Calculated properties

Compound  Case  Functional  Remark  Result
isolated Li atom on defective free-standing ML 1H-WSe2 (one V_Se, upper Se sublayer)  adsorbed from above  r2SCAN+rVV10  this method missed its lab check  z coordinate relative to the sheet's mid-plane 2.35 Å
one Sn atom on free-standing monolayer GaSe with one Se vacancy in the upper face  where it lands from above  r2SCAN+rVV10  this method missed its lab check  z coordinate relative to the sheet's mid-plane 3.20 Å
one antimony atom on free-standing monolayer 1H-WSe2 with one tungsten vacancy  at the transition state for crossing the sheet  r2SCAN+rVV10  -  z coordinate relative to the sheet's mid-plane 1.76 Å; Bader effective charge of Sb, positive for electron loss 0.73 e; Hirshfeld spin population of Sb, N↑ − N↓ 0.60 Bohr magnetons; net magnetic moment (spin) 1 Bohr magnetons; nearest-neighbour Sb–Se distance 2.53 Å; energy penalty for distorting the sheet 1.64 eV
isolated Ta atom on defective free-standing ML 1H-MoS2 (one V_S, upper S sublayer)  adsorption minimum, atom coming from beneath the sheet  r2SCAN+rVV10  this method missed its lab check  z coordinate relative to the sheet's mid-plane -1.70 Å
Cu adatom on a free-standing 1T-HfSe2 monolayer containing a single top-layer Se vacancy  at the transition state for crossing the sheet  r2SCAN+rVV10  -  z coordinate relative to the sheet's mid-plane 0.16 Å; Bader effective charge of Cu, positive for electron loss -0.45 e; nearest-neighbour Cu–Hf distance 2.51 Å; nearest-neighbour Cu–Se distance 2.70 Å; energy penalty for distorting the sheet 0.21 eV
one Ru atom adsorbed on a freestanding 1H-MoS2 monolayer bearing one upper-surface V_S, at 2% biaxial tension  adsorption minimum, atom coming from beneath the sheet  r2SCAN+rVV10  this method missed its lab check  z coordinate relative to the sheet's mid-plane -2.67 Å
one iridium atom on free-standing monolayer 1H-WSe2 with one tungsten vacancy  adsorption minimum, atom coming from beneath the sheet  r2SCAN+rVV10  this method missed its lab check  z coordinate relative to the sheet's mid-plane -2.42 Å
Rh adatom on a free-standing 1T-HfS2 monolayer containing a single top-layer S vacancy  adsorbed from above  r2SCAN+rVV10  this method missed its lab check  z coordinate relative to the sheet's mid-plane 1.52 Å
single Ag atom on free-standing ML 1H-WSe2 with an in-plane Se divacancy, both vacancies in the top face at adjacent sites  at the transition state for crossing the sheet  r2SCAN+rVV10  -  z coordinate relative to the sheet's mid-plane -1.69 Å; Bader effective charge of Ag, positive for electron loss 0.06 e; Hirshfeld spin population of Ag, N↑ − N↓ 0.04 Bohr magnetons; net magnetic moment (spin) 1 Bohr magnetons; nearest-neighbour Ag–Se distance 2.34 Å; nearest-neighbour Ag–W distance 2.61 Å
one W atom on free-standing monolayer 1H-WSe2 with a vacancy of one W and three of its Se neighbours (cut from the upper face)  at its deepest site  r2SCAN+rVV10  -  z coordinate relative to the sheet's mid-plane -0.18 Å; Bader effective charge of W, positive for electron loss 0.74 e; Hirshfeld spin population of W, N↑ − N↓ 0.00 Bohr magnetons; net magnetic moment (spin) 0 Bohr magnetons; nearest-neighbour W–Se distance 2.47 Å; shortest W-W distance 3.02 Å
single Au atom on free-standing monolayer 1H-MoS2 with a V_MoS3 vacancy complex (one Mo and three neighbouring S, cut from the upper face)  adsorbed from above  r2SCAN+rVV10  this method missed its lab check  z coordinate relative to the sheet's mid-plane 1.44 Å
Cu adatom on freestanding 1T-PtSe2 (monolayer) with an isolated Pt vacancy  adsorbed from above  r2SCAN+rVV10  this method missed its lab check  z coordinate relative to the sheet's mid-plane 2.42 Å
single Al atom on freestanding monolayer 1H-MoSe2 with an O_Se substitutional defect in the upper face  at the transition state for crossing the sheet  r2SCAN+rVV10  -  z coordinate relative to the sheet's mid-plane -0.77 Å; Bader effective charge of Al, positive for electron loss 2.09 e; Hirshfeld spin population of Al, N↑ − N↓ 0.07 Bohr magnetons; net magnetic moment (spin) 1 Bohr magnetons; nearest-neighbour Al–Se distance 2.23 Å; nearest-neighbour Al–Mo distance 2.46 Å
single Re atom on free-standing ML h-BN with an B-rich 5-7 tilt grain boundary (B-B bonds, misorientation 21.8°)  at the transition state for crossing the sheet  r2SCAN+rVV10  -  z coordinate relative to the sheet's mid-plane 0.45 Å; Bader effective charge of Re, positive for electron loss 0.46 e; Hirshfeld spin population of Re, N↑ − N↓ 0.63 Bohr magnetons; net magnetic moment (spin) 1 Bohr magnetons; nearest-neighbour Re–N distance 1.89 Å; nearest-neighbour Re–B distance 1.92 Å
one vanadium atom on an unsupported 1H-WS2 monolayer with two neighbouring sulfur vacancies on the upper side  at the transition state for crossing the sheet  r2SCAN+rVV10  -  z coordinate relative to the sheet's mid-plane 0.07 Å; Bader effective charge of V, positive for electron loss 1.01 e; Hirshfeld spin population of V, N↑ − N↓ 0.26 Bohr magnetons; net magnetic moment (spin) 1 Bohr magnetons; nearest-neighbour V–S distance 2.31 Å; nearest-neighbour V–W distance 2.35 Å
W adatom on a free-standing 1T-HfSe2 monolayer containing a single top-layer Se vacancy  adsorbed from above  r2SCAN+rVV10  this method missed its lab check  z coordinate relative to the sheet's mid-plane 1.99 Å